Simulation summary

rhombohedral yttrium oxyfluoride, Y-site Mo (MoY) by DD-RSH-CAM → d_min(Mo–O), q = -3 2.10 Å, Δr(Mo) from the lattice site, q = -3 1.05 Å, d_min(Mo–O), q = -4 2.13 Å, Δr(Mo) from the lattice site, q = -4 0.99 Å, d_min(Mo–O), q = -5 2.11 Å, Δr(Mo) from the lattice site, q = -5 0.66 Å
fluorite cerium dioxide, Mo interstitial (Mo_i) by DFT (r2SCAN) → d_min(Mo–O), q = +6 1.82 Å, d_min(Mo–O), q = +4 2.13 Å, d_min(Mo–O), q = +2 2.20 Å
alpha-Al2O3 in R-3c, Mo on Al's site by hybrid DFT (HSE06) → d_min(Mo–O), q = -3 2.17 Å, Δr(Mo) from the lattice site, q = -3 0.05 Å
orthorhombic zirconium dioxide (ZrO2) in No. 29, Zr-site Mo (MoZr) by DD-RSH-CAM → d_min(Mo–O), q = +2 1.74 Å, Δr(Mo) from the lattice site, q = +2 0.14 Å, d_min(Mo–O), q = +1 1.88 Å, Δr(Mo) from the lattice site, q = +1 0.04 Å, d_min(Mo–O), q = 0 2.02 Å, Δr(Mo) from the lattice site, q = 0 0.05 Å
wurtzite beryllia, Be-site Mo (MoBe) by DFT (r2SCAN) (remark: this charge state isn't settled) → d_min(Mo–O), q = +1 1.88 Å, Δr(Mo) from the lattice site, q = +1 0.29 Å, d_min(Mo–O), q = 0 1.96 Å, Δr(Mo) from the lattice site, q = 0 0.35 Å, d_min(Mo–O), q = -4 2.02 Å, Δr(Mo) from the lattice site, q = -4 0.24 Å
cubic STO in No. 221, Mo interstitial (Mo_i) by DFT (r2SCAN) (remark: this charge state isn't settled) → d_min(Mo–O), q = +4 1.91 Å
cubic copper(I) oxide (Cu2O) in No. 224, Cu-site Mo (MoCu) by hybrid DFT (HSE06) → d_min(Mo–O), q = +2 1.96 Å, Δr(Mo) from the lattice site, q = +2 0.26 Å, d_min(Mo–O), q = +1 1.69 Å, Δr(Mo) from the lattice site, q = +1 0.27 Å, d_min(Mo–O), q = 0 1.72 Å, Δr(Mo) from the lattice site, q = 0 0.48 Å
ferroelectric LiTaO3 in R3c, Mo on Ta's site by DD-RSH-CAM (remark: this charge state isn't settled) → d_min(Mo–O), q = -2 2.06 Å, Δr(Mo) from the lattice site, q = -2 0.09 Å, d_min(Mo–O), q = -3 2.06 Å, Δr(Mo) from the lattice site, q = -3 0.09 Å
tetragonal PbTiO3 in P4mm, interstitial Mo by hybrid DFT (HSE06) (remark: this charge state isn't settled) → d_min(Mo–O), q = +6 1.89 Å, d_min(Mo–O), q = +5 1.92 Å, d_min(Mo–O), q = +4 1.95 Å, d_min(Mo–O), q = +2 2.02 Å
quartz-type germania, Mo interstitial (Mo_i) by DD-RSH-CAM → d_min(Mo–O), q = -2 1.96 Å
o-hafnia in No. 29, Mo interstitial (Mo_i) by DD-RSH-CAM → d_min(Mo–O), q = +6 1.79 Å, d_min(Mo–O), q = +5 1.83 Å, d_min(Mo–O), q = +4 1.93 Å, d_min(Mo–O), q = +3 1.99 Å, d_min(Mo–O), q = +2 2.02 Å, d_min(Mo–O), q = +1 2.06 Å
trigonal LN, Li-site Mo (MoLi) by DD-RSH-CAM → d_min(Mo–O), q = +5 1.78 Å, Δr(Mo) from the lattice site, q = +5 0.09 Å, d_min(Mo–O), q = +4 1.78 Å, Δr(Mo) from the lattice site, q = +4 0.13 Å, d_min(Mo–O), q = +3 1.93 Å, Δr(Mo) from the lattice site, q = +3 0.15 Å